First-principles data

rVV10 run on C6H5IN2 in P-1 (remark: doubtful) finished: electron effective mass m* = 3.25 m₀
SOGGA run on MgHg2Zn2Se5 in C2221 (remark: doubtful: the gap is so narrow that the bands may be inverted) finished: electron effective mass m* = 0.04 m₀
rev-vdW-DF2 run on H3PO4 in Cm finished: electron effective mass m* = 0.50 m₀
r2SCAN+rVV10 run on C18H12N4 in P-1, pressurized to 2 GPa finished: electron effective mass m* = 0.72 m₀
GLLB-SC run on Li9BiSb2 in Immm (remark: doubtful) finished: electron effective mass m* = 0.35 m₀
r²SCAN run on CdZnSnO4 in Pmma, -1% strain applied along the [001] axis finished: electron effective mass m* = 0.20 m₀
HSE06+D3(BJ) run on GeF4 in C2/c finished: electron effective mass m* = 0.72 m₀
AK13 run on CsAuSe2 in P4/mbm, pressurized to 2 GPa finished: electron effective mass m* = 0.79 m₀
optB88-vdW run on Sr2Te3 in P-1, fixed Sr2Se3 cell finished: electron effective mass m* = 0.11 m₀
rVV10 run on C6H14F2N2O10Sn2 in P-1, pressurized to 1 GPa (remark: doubtful) finished: electron effective mass m* = 3.00 m₀
GGA-PBEsol run on CsRb3P2F10 in Pmm2 finished: electron effective mass m* = 2.09 m₀
WC run on InGa4AlP6 in Pmm2 (remark: doubtful) finished: electron effective mass m* = 0.32 m₀
GGA-PBEsol run on zinc-blende BeS in F-43m, +1.5% biaxial strain in the (111) plane finished: electron effective mass m* = 0.36 m₀
GLLB-SC run on Pb2AlNbO6 in Fm-3m, +2.4% uniaxial strain along [110] (remark: doubtful) finished: electron effective mass m* = 0.71 m₀
LDA run on BiNbO4 in C2/c finished: electron effective mass m* = 1.08 m₀
r²SCAN run on Mg2LuSbO6 in R3 finished: electron effective mass m* = 0.42 m₀